Within rev-vdW-DF2 on r2SCAN+rVV10 geometries, the reaction La-O + NH3 → La-NH2 + H-O of one molecule with one La-O bond in vitreous LaAlO<sub>3</sub> (one 2.79 Å bond, chosen for its low-lying saddle point, between the attacked La (bonded to 6 O) and the leaving O (bonded to 4 La, at 87°, 127° and 130° to the bond)) (remark: not checked against measurements; a learned potential made the glass; other bonds change too; the search is unsure in glasses with a metal) is found to have an energy of the pre-reaction complex relative to the gas-phase molecule and the bare glass of -0.72 eV. Within r2SCAN+rVV10, the reaction Si-O + H2 → Si-H + H-O of one molecule with one Si-O bond in organosilicate glass (SiCOH) with one methyl group to three Si (modelled as Si30C10O55H30) (at one 1.62 Å bond picked for a low transition state, with the attacked Si bonded to 4 O, and the leaving O to 2 Si at an angle of 122° to the bond) (remark: not checked against measurements; the glass is a bond-switching model) is found to have an energy of the pre-reaction complex relative to the gas-phase molecule and the bare glass of -0.09 eV.